formula; system; method; remark; isotropic ⁶⁹Ga hyperfine coupling [MHz]; principal ⁶⁹Ga hyperfine value (smallest in size) [MHz]; principal ⁶⁹Ga hyperfine value (middle in size) [MHz]; principal ⁶⁹Ga hyperfine value (largest in size) [MHz]
non-crystalline Ga-Zn oxide of metal composition Ga:Zn = 5:1; "Ga atom (neighbours O at 1.82, 1.83, 1.87 and 1.88 Å; nearest metal Ga at 2.97 Å; 4.37 Å from the defect) at an O vacancy (charge +1; the missing O was bonded to 3 Ga; nearest metals Ga at 1.8 Å, Ga at 1.9 Å, Ga at 2.9 Å, Zn at 3.7 Å and Ga at 3.7 Å)"; LAK on r²SCAN geometries; "not checked against measurements; a learned potential made the glass; the isotropic part lacks core polarization; this form is never the stable one in HSE06"; 53.1; 50.1; 50.4; 59.0
am-InGaZnO4; "Ga atom (neighbours O at 1.79, 1.86 and 1.93 Å; H at 1.63 Å; nearest metal Ga at 3.28 Å; 1.63 Å from the defect) at an O vacancy holding one H (charge 0; as H on metal; the missing O was bonded to 2 Ga and 1 Zn; nearest metals Zn at 1.8 Å, Ga at 1.9 Å, Ga at 1.9 Å, Zn at 3.2 Å and In at 3.3 Å)"; LAK on r²SCAN geometries; "not checked against measurements; a learned potential made the glass; it may ionize in a larger cell; the isotropic part lacks core polarization; this form is never the stable one in HSE06"; 75.0; 67.0; 68.2; 90.0
amorphous In-Ga oxide (In:Ga = 1:5); "Ga atom (neighbours O at 1.83, 1.85, 1.86 and 1.93 Å; nearest metal In at 3.00 Å; 4.41 Å from the defect) at an O vacancy holding two H (charge +1; as H2; the missing O was bonded to 3 Ga; nearest metals Ga at 2.2 Å, Ga at 2.2 Å, Ga at 2.5 Å, In at 3.5 Å and Ga at 3.7 Å)"; r²SCAN; "not checked against measurements; a learned potential made the glass; it may ionize in a larger cell; this method's Ga and In couplings were 30 to 70% too small in two measured radicals; the isotropic part lacks core polarization; this form is never the stable one in HSE06"; 183; 179; 180; 190
am-Ga2O3; "Ga atom (neighbours O at 1.83, 1.84, 1.85 and 1.87 Å; nearest metal Ga at 3.03 Å; 4.59 Å from the defect) at an O vacancy (charge +1; the missing O was bonded to 3 Ga; nearest metals Ga at 1.9 Å, Ga at 2.2 Å, Ga at 2.3 Å, Ga at 3.3 Å and Ga at 3.4 Å)"; r²SCAN; "not checked against measurements; a learned potential made the glass; this method's Ga and In couplings were 30 to 70% too small in two measured radicals; the isotropic part lacks core polarization; this form is never the stable one in HSE06"; 60.9; 57.8; 58.2; 66.8
non-crystalline Ga-Zn oxide of metal composition Ga:Zn = 2:1; "Ga atom (neighbours O at 1.81, 1.84, 1.86 and 1.87 Å; nearest metal Zn at 2.78 Å; 5.83 Å from the defect) at an O vacancy holding one H (charge 0; as H on metal; the missing O was bonded to 2 Ga and 1 Zn; nearest metals Zn at 1.9 Å, Ga at 2.0 Å, Ga at 2.5 Å, Ga at 2.7 Å and Ga at 3.2 Å)"; LAK on r²SCAN geometries; "not checked against measurements; a learned potential made the glass; the isotropic part lacks core polarization; this form is never the stable one in HSE06"; 55.0; 52.2; 52.2; 60.6
amorphous indium gallium zinc oxide with an atomic ratio of In:Ga:Zn = 1:3:6; "Ga atom (neighbours O at 1.84, 1.85 and 1.86 Å; nearest metal Zn at 2.62 Å; 3.08 Å from the defect) with the most spin in its sphere at an O vacancy holding one H (charge 0; as H on metal; the missing O was bonded to 2 Ga and 2 Zn; nearest metals Zn at 1.8 Å, Zn at 2.2 Å, Ga at 2.7 Å, Ga at 3.1 Å and Ga at 3.4 Å)"; LAK on r²SCAN geometries; "not checked against measurements; a learned potential made the glass; the isotropic part lacks core polarization; this form is never the stable one in HSE06"; 2299; 2224; 2226; 2447
non-crystalline Ga-Zn oxide of metal composition Ga:Zn = 1:1; "Ga atom (neighbours O at 1.87, 1.92, 1.95, 1.95 and 1.97 Å; nearest metal Ga at 2.87 Å; 4.58 Å from the defect) at an O vacancy (charge +1; the missing O was bonded to 3 Ga; nearest metals Ga at 1.6 Å, Ga at 1.9 Å, Ga at 2.7 Å, Zn at 3.2 Å and Zn at 3.2 Å)"; HSE06 on r²SCAN geometries; "not checked against measurements; a learned potential made the glass; this method's Ga and In couplings were 30 to 70% too small in two measured radicals; the isotropic part lacks core polarization; this form is never the stable one in HSE06"; 25.2; 23.4; 23.7; 28.5
non-crystalline Ga-Zn oxide of metal composition Ga:Zn = 1:5; "Ga atom (neighbours O at 1.84, 1.85 and 1.87 Å; nearest metal Zn at 2.67 Å; 2.77 Å from the defect) with the most spin in its sphere at an O vacancy holding one H (charge 0; as H on metal; the missing O was bonded to 1 Ga and 2 Zn; nearest metals Zn at 1.8 Å, Zn at 2.1 Å, Zn at 2.7 Å, Zn at 2.8 Å and Ga at 2.8 Å)"; r²SCAN; "not checked against measurements; a learned potential made the glass; the structure isn't a minimum in HSE06; this method's Ga and In couplings were 30 to 70% too small in two measured radicals; the isotropic part lacks core polarization; this form is never the stable one in HSE06"; 1032; 979; 989; 1129
amorphous indium gallium zinc oxide with an atomic ratio of In:Ga:Zn = 1:3:2; "Ga atom (neighbours O at 1.79, 1.82 and 1.86 Å; nearest metal Ga at 2.72 Å; 1.69 Å from the defect) at an O vacancy holding one H (charge 0; as H on metal; the missing O was bonded to 3 Ga; nearest metals Ga at 1.7 Å, Ga at 2.0 Å, Ga at 2.1 Å, Ga at 3.4 Å and Ga at 3.6 Å)"; r²SCAN; "not checked against measurements; a learned potential made the glass; this method's Ga and In couplings were 30 to 70% too small in two measured radicals; the isotropic part lacks core polarization; this form is never the stable one in HSE06"; 772; 722; 725; 869